{"formula": "W/Rh(111) (single adatom, 1.5% biaxial tensile strain)", "xc": "GGA-PBEsol", "distance to the nearest Rh atom (at the easiest hop's saddle) [Å]": 2.23, "height above the clean surface's outermost atom (at the easiest hop's saddle) [Å]": 1.56, "Bader charge (at the easiest hop's saddle) [e]": 0.73, "magnitude of its Hirshfeld spin moment (at the easiest hop's saddle) [μB]": 0.00}
{"formula": "(101) surface of α-cristobalite SiO2 with 4.9 Q³ silanols/nm²", "case": "band of the bend of CH bonded to two C and Ru (mixed with the C-C stretch of CH bonded to two C and Ru; the highest in wavenumber of 3 such; 2 modes per cell) at the reacting site before the step O-Ru(EtCp)* + N2H4 → O-Ru(NHNH2)* + EtCpH (earlier: Ru(EtCp)(dmpd) binds at O-H and loses dmpd as Hdmpd; dmpd = 2,4-dimethylpentadienyl), computational cell 1.6 nm² in area", "xc": "GGA-PBEsol", "remark": "not checked against measurements; another conformer than in r2SCAN+rVV10", "infrared intensity (per cell, field normal to the surface) [km/mol]": 1.1}
{"formula": "hexagonal lanthanum oxide", "case": "substitutional K impurity at the La site, Δμi = 0 for all elements, relative to the elemental phases", "xc": "r2SCAN with HSE06 band edges", "remark": "not checked against measurements", "formation energy with Fermi level in mid gap [eV]": 5.33, "most stable charge with Fermi level in mid gap [e]": -2}
{"formula": "reaction Ir(cod)(Cp)* → Ir(cyclo[CCH2CH2CHCHCH2CH2CH])(Cp)* + H* on Ir(111) precovered with 7.4 O per nm²", "case": "1.61 nm² cell, cod: 1,5-cyclooctadiene", "xc": "harmonic transition-state theory on RPBE//rev-vdW-DF2", "remark": "the barrier may be too high, as the path starts above the reactants' lowest state; may be too fast, as any rise to the separated fragments isn't counted; the reactant is unbound in this method, so this means little", "log10 of the forward rate constant in s⁻¹ (200 °C)": -4.1, "log10 of the forward rate constant in s⁻¹ (300 °C)": -1.0, "log10 of the forward rate constant in s⁻¹ (400 °C)": 1.2}
{"formula": "bare CoSi2(111), ending in a Si-Co-Si trilayer", "case": "surface Si atom (bonded to 3 Co and 3 Si, and to O of the adsorbate; 0.1 Å below the adsorbate-free surface's top heavy atom) beside intact adsorbed Co2(CO)8, coverage 0.91 per nm²", "xc": "r2SCAN on r2SCAN+rVV10 geometries", "remark": "at best metastable, as a reacted form is lower", "Bader charge of Si (ground state) [e]": 1.10, "Bader charge of Si (with the core hole, counting its charge) [e]": 0.26}
{"formula": "Al3Os2", "sg": "I4/mmm", "case": "unsupported 1.1-nm-thick nanosheet with (110) faces, made, 5 atomic layers thick, [1-1-1] transport direction, T = 300 K", "xc": "r²SCAN", "remark": "not checked against measurements", "ballistic conductance per width (Fermi level shifted by -0.2 eV) [G₀/nm]": 5.84, "ballistic conductance per width (Fermi level shifted by -0.1 eV) [G₀/nm]": 6.93, "ballistic conductance per width (Fermi level shifted by +0.1 eV) [G₀/nm]": 5.74, "ballistic conductance per width (Fermi level shifted by +0.2 eV) [G₀/nm]": 5.07}
{"formula": "(110) face of silicon with F at a coverage of 7.2 nm⁻² substituting for H in an original termination of one H per outermost atom", "case": "recoil ejection of F from the surface, F bonded to 1 surface Si atom and 0.03 Å lower than the highest atom, initial velocity along the outward normal, 1.25 nm² supercell, T = 0 K", "xc": "r²SCAN", "remark": "Bader's method divides the host's own bonds unreliably", "mean Bader charge of the Si bonded to it (before the kick) [e]": 0.89}
{"formula": "amorphous InGaZnO4 with 6.9 OH/nm²", "case": "band of the O-H stretch of weakly hydrogen-bonded OH bonded to Ga (one mode per cell) at the reacting site before the step O-H* + MoO2Cl2 → O-MoO2Cl* + HCl, computational cell 1.2 nm² in area", "xc": "GGA-PBEsol", "remark": "such values missed their lab check in r2SCAN+rVV10; one small patch, and a learned potential made the glass", "harmonic wavenumber [cm-1]": 3478}
{"formula": "amorphous Ga-Zn mixed oxide with a molar Ga-to-Zn ratio of 1:2", "case": "Zn atom (bonded to 4 O at 1.95 to 2.00 Å), defect-free, melt-quenched sample 6", "xc": "r²SCAN", "remark": "such values missed their lab check; a learned potential made the glass; the sign means little, as η is near 1", "quadrupole coupling C_Q of ⁶⁷Zn [MHz]": -17.2, "field-gradient asymmetry η": 0.92}
{"formula": "reaction Ru(C2H5)Cp(CO)2* → Ru(C2H5)(CO)2* + (Cp)* on Ru(10-15) precovered with 4.1 C2H5 per nm²", "case": "slab area 1.69 × 10⁻¹⁴ cm² per cell", "xc": "harmonic transition-state theory on r2SCAN+rVV10//rev-vdW-DF2", "remark": "the same calculation in rev-vdW-DF2 missed its lab check on clean surfaces' barriers; the barrier may be far too high, as the path may not begin at the reactant's lowest pose; the saddle has no imaginary mode on a rigid slab; DFT didn't follow the whole path; may be too fast, as any rise to the separated fragments isn't counted", "log10 of the forward rate constant in s⁻¹ (200 °C)": 0.9, "log10 of the forward rate constant in s⁻¹ (300 °C)": 3.2, "log10 of the forward rate constant in s⁻¹ (400 °C)": 4.7}
{"formula": "silicon-rich amorphous SiN:H containing 13 at.% hydrogen (modeled as Si52N56H16)", "case": "reaction Si-H + NH3 → Si-NH2 + H2 of one molecule with one Si-H bond, 1.49 Å bond taken as typical, attacked Si (1 H, 2 N, 1 Si), leaving H (1 Si)", "xc": "rev-vdW-DF2 on r2SCAN+rVV10 geometries", "remark": "barely checked against measurements; the glass is a bond-switching model; probably about 0.2 eV too low, to judge by coupled cluster on molecules; a higher saddle may lie on the way", "transition-state energy (relative to the free gas and the empty glass) [eV]": 1.43, "activation barrier (from the molecule's lowest state beside the bond) [eV]": 0.47}
{"formula": "perovskite BaZrO3 with 1 In and 1 Nb both substituting for Zr per 8 formula units", "case": "minimum-energy arrangement found, unstressed, SG P-1, axes of the pseudocubic cell labeled a ≤ b ≤ c, single domain, T = 0 K, fixed strain", "xc": "DFT-LDA", "remark": "the same calculation in r2SCAN+rVV10 missed its lab check; its symmetry isn't settled", "mean static permittivity": 55.1, "static permittivity along a": 60.3, "static permittivity along b": 45.6, "static permittivity along c": 59.3}